## a-Si:H with C_H = 10 at.% (simulation cell: H₁₂Si₁₀₈), one NH3 molecule, at the bottleneck in one periodic cell, closest contact 1.89 Å between N of the gas and Si of the glass, opening centred 1.01 Å from the nearest atom of the undisturbed structure
r2SCAN+rVV10 results
remark: not checked against measurements; a learned potential made the glass; bonds of the glass change; for the intact gas, which may also react with the glass; the gas only turns or shifts at the saddle; the barrier is only a lower bound for its path; a lower path may be missing; the top is approximate, as no saddle converged
permeation barrier (highest point on the lowest-barrier path through the glass, relative to the free gas): 4.15 eV
Ea for diffusion (highest transition state on the easiest route through the glass vs. the most stable site): 5.31 eV
permeation-barrier zero-point correction ΔE_ZPE: 0.09 eV

## tetragonal (P42/nmc) ZrO2 with Al on 12.5% of the cation sites and compensating vacancies on 3.12% of the O sites, with the dopants filling adjacent cation planes in turn, normal to the polar phase's a axis, supercell of Zr₂₈Al₄O₆₂, σij = 0 for all components
r2SCAN meta-GGA results
remark: not checked against measurements; the tetragonal cell is distorted, and is tetragonal only on average
mean high-frequency relative permittivity: 4.77

## amorphous Si₂N₂O (1.7 NH₂/nm², 3.4 OH/nm², 3.4 NH/nm²), reaction NH2* + aniline → NHPh* + NH3, simulation cell cross-section 1.18 nm²
HSE06-D3(BJ)//r2SCAN+rVV10 results
remark: not checked against measurements; its edge-sharing tetrahedra may be unusually reactive; one patch of a glass that a learned potential made; the slab has a lower form
E(adsorbed products) − E(separated reactants): -0.69 eV
reaction energy from the separated reactants to the separated products: -0.28 eV
reaction energy for desorption of the gaseous product: 0.40 eV

## amorphous In-Ga-O with In:Ga = 1:1, O atom (bonded to 2 In and 1 Ga; 3.35 Å from the defect) at interstitial H (charge -1; as a hydroxyl; nearest metals Ga at 2.4 Å, Ga at 2.4 Å, Ga at 2.6 Å, In at 2.9 Å and In at 3.1 Å)
r2SCAN meta-GGA results
remark: not checked against measurements; a learned potential made the glass; it may ionize in a larger cell; metals trap two of the electrons, and in HSE06 such forms are almost never as stable as charge +1; includes a lasting rearrangement of the glass; without the cell's charged background, about 0.2 eV higher per unit of positive charge; with the core hole its sign may differ
initial-state contribution to the O 1s binding energy shift from the average over O atoms in the defect-free film: -0.07 eV
initial-state O 1s core-level binding energy shift relative to the same atom in the defect-free structure: 0.15 eV